Simulation summary

CCSD(T)//PBE0-D3(BJ) gives the gas-phase reaction Y(vinyl)3 → YH(vinyl)2 + C2H2 (remark: not checked against measurements) a molar enthalpy of reaction, Δ_rH_m, at 298 K of 190.2 kJ/mol. r2SCAN+rVV10 gives the reaction O-H* + MoO2Cl2 → O-MoO2Cl* + HCl at a full inhibitor layer of trichloro(propyl)silane (bound by Si(nPr)Cl3 + H* → SiC3H7Cl2* + HCl; 2.7 per nm²), less one molecule per cell, on OH-terminated amorphous Al2O3 (7.2 OH nm⁻²) (1.11 nm² surface unit cell) (remark: one patch of a glass that a learned potential made; the slab has a lower form) a partial charge of the reacting H atom at the transition state from Bader analysis of 0.61 e, a partial charge of the reacting Mo atom at the transition state from Bader analysis of 2.57 e and a partial charge of the reacting Cl atom at the transition state from Bader analysis of -0.67 e. r2SCAN+rVV10 predicts that gold atom replacing sulfur in a free-standing 2H-WS2 monolayer (remark: such values missed their lab check) has a (+/0) charge transition level above the VBM of 0.82 eV, a (+/0) charge transition level below the CBM of 1.15 eV, a position of the +1/0 defect transition level relative to E_vac of -5.13 eV, a (0/−) charge transition level above the VBM of 1.87 eV, a (0/−) charge transition level below the CBM of 0.10 eV and a position of the 0/-1 defect transition level relative to E_vac of -4.08 eV. DFT (r2SCAN) predicts that titanium-site copper in anatase TiO2 [No. 141] (remark: this charge state isn't settled) has a Bader charge of the Cu atom in charge state +3 of 1.55 e, a Bader charge of the Cu atom in charge state +2 of 1.41 e, a Bader charge of the Cu atom in charge state -1 of 1.54 e, a Bader charge of the Cu atom in charge state -2 of 1.30 e and a Bader charge of the Cu atom in charge state -3 of 1.02 e. r2SCAN+rVV10 predicts that a gain peak (mostly the umbrella of CH3 bonded to N) in the infrared difference spectrum (after less before, reacting groups only, field normal to the surface, 20 cm-1 line width) of the step Hf(NMe2)4 → Hf(NMe2)3* + NMe2* on bare ruthenium (0001) substrate (1.0 nm² supercell) (remark: not checked against measurements; the product may have lower forms) has a ΔI_IR gained per cell (equal-height single line) of 1.8 km/mol. r2SCAN+rVV10 predicts that CH2 on am-SiO2 with a surface OH concentration of 4.1×10¹⁴ cm⁻² (undissociated, 0.69 molecules/nm²) (remark: one small patch, and a learned potential made the glass; the surface is metastable, as it has a lower form; at best metastable, as a reacted form is lower in r2SCAN+rVV10) has a substrate deformation energy E_def,sub of 0.00 eV, a distortion energy of the adsorbate, E_dist,ads of 0.00 eV, an adsorbate-surface interaction energy E_int at the adsorbed geometry of -0.16 eV, a dispersion component of the adsorption energy from the nonlocal correlation functional of -0.08 eV, a change in zero-point energy upon adsorption of 0.04 eV and a largest harmonic wavenumber of the adsorbed species of 3348 cm⁻¹. r2SCAN+rVV10 gives single-layer GeS with the SnS-type structure (at +2% strain along the armchair axis with the other axis held, in a form with no polar shift, on the polar form's lattice) (remark: not checked against measurements) a total energy minus that of the polar form of 989.48 meV per 4-atom cell. r2SCAN+rVV10 gives arsenic-substituted Al0.75Sc0.25N in the wurtzite structure at an anion-site concentration of 8.33% (fully relaxed, single Al36Sc12N44As4 SQS, single domain) (remark: this method missed its lab check) a d33 of 12.9 pm/V, a d31 of -4.4 pm/V, a d15 of -2.2 pm/V and an effective piezoelectric coefficient d33,f of a clamped film along c of 8.99 pm/V. PBEsol on rescaled r2SCAN geometries predicts that a suspended 0.62 nm diameter [100]-oriented nanowire of IrSi [No. 62] (12-atom Ir6Si6 repeat unit) (remark: functionals differ widely on its moments) has a Fermi-level DOS per atom of 0.842 states/(eV atom). optB88-vdW//rev-vdW-DF2 predicts that CH3CC* dissociation into CH3C* and C* on Rh(111) (remark: not checked against measurements) has a reaction energy relative to isolated adsorbed species, without coadsorbate interactions of -0.57 eV. optB86b-vdW on r2SCAN geometries gives copper-site manganese in Al2Cu [No. 140] an atomic magnetic moment of manganese of 1.80 Bohr magnetons. r2SCAN+rVV10 predicts that a neutral B atom on Ga's site in H-covered GaN(0001) (H on three top atoms in four, 1.05 nm² cell) has a Bader charge of the B atom (in the top atomic layer (a covered site)) of 2.10 e, a Bader charge of the B atom (in the top atomic layer (a threefold site)) of 2.25 e, a Bader charge of the B atom (in the third atomic layer) of 2.21 e and a Bader charge of the B atom (in the fifth atomic layer) of 2.20 e.